Computed values

α-PbO2-type TiO2 with 1 Be for Ti and 1 W for Ti in 8 formula units, lowest arrangement found, stress-free, space group P1 by r2SCAN+rVV10 (remark: not checked against measurements; the α-PbO2-type cell is partly reconstructed; the α-PbO2-type cell's phonons weren't tested) -> mean bond length of Be 1.655 Å, effective coordination number of Be 3.8, mean bond length of Ti 1.938 Å, effective coordination number of Ti 5.5, mean bond length of W 1.899 Å, effective coordination number of W 5.6
bare Co(0001) surface, ordered monolayer of the thiol C4H10S (R-SH → RS* + ½ H2, R = butyl) by optB88-vdW on rev-vdW-DF2 geometries (remark: not checked against measurements; a small difference, which magnifies errors) -> reaction energy per added molecule (on going from 3.81 to 4.76 per nm², negative if favourable) -2.1 eV, reaction energy per added molecule (on going from 4.76 to 5.44 per nm², negative if favourable) -2.1 eV
ZnInGaO4 (R3m), F on O's site, ordered model, (1 Ga + 3 Zn)-coordinated O site, charge +1, no free-carrier scattering, 1e20 defects/cm³, 300 K, relaxation-time approximation by HSE06 (partly with r2SCAN force constants) + T-matrix and Boltzmann transport (remark: the same calculation in r2SCAN missed its lab check on dopants that give free carriers; the defect's scattering is probably a little low; the real, disordered material conducts heat much less well) -> phonon frequency (below which 50% of the heat is carried) 1.6 THz, phonon mean free path (below which 50% of the heat is carried) 210 nm
amorphous SiO2 surface model (OH coverage = 4.1 nm⁻²), band of the O-H stretch of OH bonded to Si (one mode per cell) at the reacting site after the step O-H* + (O)2HfCl2* → (O)3HfCl* + HCl (earlier: HfCl4 binds at O-H and loses Cl as HCl, then the grafted group loses Cl as HCl to another O-H), cell area 1.5 nm² by r2SCAN+rVV10 (remark: not checked against measurements; one small patch, and a learned potential made the glass; the product may have lower forms) -> infrared intensity (per cell, field normal to the surface) 45 km/mol